DFT results

When a thin film exposing the (001) face of Sr2Pd (about 10 Å thick, with calcium in place of the outermost strontium) is calculated with HSE (remark: doubtful: this k-mesh is coarse for a metal), the work function is 2.58 eV. When neutral antisite Co on the Ga sublattice in tetragonal Y2Co2Ga (P4/mbm) (supercell size: 30 atoms, reference: pure elements) is calculated with GGA-PBEsol (remark: doubtful: it relaxed to a cell whose proportions differ from the given one's by over 8%), the formation energy is 1.65 eV. We ran HSE on a neutral interstitial H atom in tetragonal La2CoZnBi (P4/mmm) (supercell size: 30 atoms, reference: pure elements) (remark: doubtful: it includes the strain energy of another functional's geometry) and found that its formation energy is 0.40 eV. When monoclinic Y3LuSc4In2N10 (C2) is calculated with GGA-PBEsol, the hole mass (harmonic mean over directions) is 0.433 m_e and the energy of mixing from Y2Sc2InN5 and Lu2Sc2InN5 in the C2 structure is 4.794 meV/atom. We ran HSE on Sn5S6 (C2/m) and found that its shortest distance between two atoms is 2.555 Å. When a neutral Sr-site vacancy in hexagonal SrMgCu2 (P63/mmc) (simulation box of 32 atoms) is calculated with r2SCAN+SOC, the density of states within about 0.4 eV of the Fermi level is 0.444 states/eV per atom. When tetragonal TiPtPdAu(1 0 0) surface (I-4m2) (5.9 Å slab) is calculated with r2SCAN+SOC, the density of states within about 0.2 eV of the Fermi level is 0.785 states/eV per atom. When monoclinic Rh4CoNi5(1 0 0) surface (C2/m) (19.1 Å slab) is calculated with HSE, the computed band gap is 0.00 eV. When a (0 0 1) slab of monoclinic potassium dichloroiodate(I) (C2/c) (8.7 Å slab) is calculated with HSE, the ionization energy is 7.14 eV. We ran r2SCAN+rVV10 on a neutral Sc-site vacancy (next to 12 Fe, 1 Sc and 3 Ti) in rhombohedral Sc3TiFe8 (R3m) (supercell size: 36 atoms, reference: pure elements) (remark: doubtful: it includes the strain energy of another functional's geometry) and found that its formation energy is 4.65 eV. When trigonal LaRh2O6 (P-31m) is calculated with r²SCAN, the net magnetic moment is 0.33 μB/atom. When a neutral C-site vacancy (site 6 of 6) in monoclinic C6NH6Br3 (P21/m) (supercell size: 32 atoms, reference: pure elements) is calculated with r2SCAN+D3(BJ), the formation energy is 4.07 eV. When orthorhombic TaAl2 (Pnma) is calculated with optB86b-vdW, the density of states within about 0.4 eV of the Fermi level is 0.401 states/eV per atom. We ran MACE-MPA-0 (machine-learned potential) on a Mg atom occupying an In lattice site (4-fold site) in trigonal In2CuAu3Sn3 (P3m1) (on 1 of 8 sublattice sites) and found that its substitution energy is -0.68 eV. When trigonal ordered Sn0.5Ge0.4375Si0.0625 (P3m1) is calculated with r²SCAN, the lattice constant a is 4.315 Å and the lattice constant c is 28.50 Å. We ran GW (G0W0 from r2SCAN) on a sheet of alpha-MgCl2 (R-3m) (1 layer) (remark: doubtful) and found that its computed band gap is 9.93 eV. Measurements on bulk MgCl2 (R-3m) find a band gap of 9.2 eV. When a neutral S-site vacancy (site 2 of 7) in monoclinic Mg4Zn4S7Se (Pm) (supercell size: 32 atoms, reference: pure elements) is calculated with HSE, the formation energy is 4.11 eV. We ran r2SCAN+SOC on NiAs-type titanium(II) sulfide and found that its density of states within about 0.4 eV of the Fermi level is 0.609 states/eV per atom. When a neutral Yb-site vacancy in cubic YbHg (Pm-3m) (32-atom host supercell, Yb-rich regime) is calculated with r2SCAN+D4 (remark: doubtful: it includes the strain energy of another functional's geometry), the formation energy is 2.25 eV. When the (11-20) surface of TaCrAlC (P-6m2) (7.4 Å film) is calculated with HSE12s, the work function is 3.77 eV. We ran r2SCAN+rVV10 on a Mn atom occupying a Zn lattice site (site 1 of 2) in monoclinic MgCd3Zn2O6 (Cm) (on 1 of 4 sublattice sites) and found that its net spin moment of the cell is 4.958 μB and its largest spin moment on one atom is 4.061 μB. We ran r2SCAN+rVV10 on a neutral Tc-site vacancy in orthorhombic technetium tribromide (Pmmn) (simulation box of 32 atoms) and found that its density of states within about 0.4 eV of the Fermi level is 0.947 states/eV per atom. When monoclinic Ta4Nb2C5 (C2/m) is calculated with GGA-PBEsol, the lowest optical phonon at the zone centre (negative if imaginary) is 138.4 cm⁻¹. When trigonal IrRhCoCu(11-20) surface (P3m1) (7.9 Å slab) is calculated with GGA-PBEsol, the density of states within about 0.2 eV of the Fermi level is 1.270 states/eV per atom, the spin polarisation near the Fermi level is -12.32 % and the largest spin moment on one atom is 1.888 μB. When an Ag atom occupying an Au lattice site (next to 12 Au) in cubic PdAu7 (Fm-3m) (doped with 3.57% silver) is calculated with HSE (remark: doubtful: the k-mesh, or the interpolation on it, may be too coarse), the density of states within about 0.4 eV of the Fermi level is 0.220 states/eV per atom. We ran r²SCAN on neutral interstitial Pt in trigonal Zr6PtGe2 (P31m) (simulation box of 27 atoms) and found that its largest shift of a host atom is 0.741 Å. When neutral antisite Mg on the Au sublattice in tetragonal CaMg4Au2 (P42/mnm) (supercell size: 28 atoms, reference: pure elements) is calculated with revTPSS (remark: doubtful: it includes the strain energy of another functional's geometry), the formation energy is 1.91 eV. We ran HSE on CrRu3 (Imm2) and found that its density of states within about 0.2 eV of the Fermi level is 0.792 states/eV per atom and its mean Fermi velocity is 5.023 10⁵ m/s. When a neutral Zr-site vacancy (next to 4 Co and 3 Si) in orthorhombic Zr2CoSi (Pmc21) (simulation box of 32 atoms) is calculated with r²SCAN, the mean outward shift of the defect site's first shell of neighbours is 0.013 Å and the largest shift of a host atom is 0.104 Å. When monoclinic MgGaVS3Se (Cm) is calculated with GGA-PBEsol, the reflectance at 589 nm is 23.38 %, the refractive index at 589 nm is 2.867, the extinction coefficient at 589 nm is 0.112, the refractive index at 193 nm is 1.958 and the extinction coefficient at 193 nm is 1.565. When an As atom occupying a Sn lattice site (10-fold site) in rhombohedral Pd2AgSn4 (R-3m) (on 1 of 16 sublattice sites) is calculated with vdW-DF-cx (remark: doubtful: it includes the strain energy of another functional's geometry), the substitution energy is 0.41 eV. When a neutral Ga-site vacancy in rhombohedral Ni2GaGeO6 (R3) (simulation box of 40 atoms) is calculated with GGA-PBEsol, the density of states within about 0.4 eV of the Fermi level is 0.302 states/eV per atom, the spin polarisation near the Fermi level is 15.82 %, the net spin moment of the cell is 8.819 μB and the largest spin moment on one atom is 1.187 μB.